cubic elemental silicon (Si) in Fd-3m, O_Si at the ISF on the (111) plane, charge 0 by r2SCAN (VASP) -> relaxation volume (far from the fault) -11.9 Å³
ZB indium monophosphide, O–H complex (O_P–Hᵢ), in its lowest form at each charge by DD-r2SCAN -> relaxation volume (charge +2, Fermi level at the valence band top) 11.5 Å³, relaxation volume (charge +2, Fermi level at the conduction band bottom) 39.6 Å³, slope of the formation energy with tensile biaxial strain in the (001) plane (charge +2, Fermi level at the valence band top, minimum over orientations) -64 meV/%, slope of the formation energy with tensile biaxial strain in the (001) plane (charge +2, Fermi level at the valence band top, maximum over orientations) -12 meV/%, slope of the formation energy with tensile strain under uniaxial stress along [110] (charge +2, Fermi level at the valence band top, minimum over orientations) -36 meV/%, slope of the formation energy with tensile strain under uniaxial stress along [110] (charge +2, Fermi level at the valence band top, maximum over orientations) 17 meV/%
β-carborundum, Mn replacing Si (Mn_Si), in its lowest form at each charge by r²SCAN (remark: not checked against measurements) -> relaxation volume (charge 0) 2.6 Å³, slope of the formation energy with tensile biaxial strain in the (001) plane (charge 0, minimum over orientations) -86 meV/%, slope of the formation energy with tensile biaxial strain in the (001) plane (charge 0, maximum over orientations) 24 meV/%, slope of the formation energy with tensile strain under uniaxial stress along [110] (charge 0, minimum over orientations) -46 meV/%, slope of the formation energy with tensile strain under uniaxial stress along [110] (charge 0, maximum over orientations) 13 meV/%
tetragonal copper dialuminide (CuAl₂) in I4/mcm, Re replacing Al (Re_Al) by r²SCAN -> relaxation volume (192-site supercell) -4.8 Å³, distance from the defect atom to the nearest Al atom 2.50 Å, displacement of the Re defect atom from the center of its site 0.32 Å, Bader charge of the Re defect atom -1.85 e
tetragonal hafnium(IV) silicate (HfSiO₄) in I4₁/amd, H interstitial (Hᵢ), in its lowest form at each charge by r²SCAN (remark: not checked against measurements) -> relaxation volume (charge -1, Fermi level at the valence band top) 2.9 Å³, relaxation volume (charge -1, Fermi level at the conduction band bottom) -1.1 Å³, slope of the formation energy with tensile biaxial strain in the (001) plane (charge -1, Fermi level at the valence band top) 22 meV/%, slope of the formation energy with tensile strain under uniaxial stress along [100] (charge -1, Fermi level at the valence band top, minimum over orientations) -12 meV/%, slope of the formation energy with tensile strain under uniaxial stress along [100] (charge -1, Fermi level at the valence band top, maximum over orientations) 33 meV/%
MgO in Fm-3m, Li on Mg's site, in its lowest form at each charge by DD-r2SCAN (remark: not checked against measurements) -> relaxation volume (charge -1, Fermi level at the valence band top) 0.3 Å³, relaxation volume (charge -1, Fermi level at the conduction band bottom) -10.1 Å³, slope of the formation energy with tensile biaxial strain in the (001) plane (charge -1, Fermi level at the valence band top) -5 meV/%, slope of the formation energy with tensile strain under uniaxial stress along [110] (charge -1, Fermi level at the valence band top) -2 meV/%
beta-gallium sesquioxide in C2/m, N–Si complex (N_O–Si_Ga), in its lowest form at each charge by HSE06 (remark: not checked against measurements) -> relaxation volume (charge 0) -3.3 Å³, slope of the formation energy with tensile biaxial strain in the (001) plane (charge 0) 35 meV/%, slope of the formation energy with tensile strain under uniaxial stress along [100] (charge 0) -23 meV/%
monoclinic hafnium zirconate (HfZrO₄) in Pc, Li interstitial (Liᵢ), an ordered alloy, in the lowest form on its migration path by HSE06 (remark: a rival form or path lies close; not checked against measurements) -> relaxation volume (charge +1, Fermi level at the valence band top) 5.1 Å³, relaxation volume (charge +1, Fermi level at the conduction band bottom) 6.8 Å³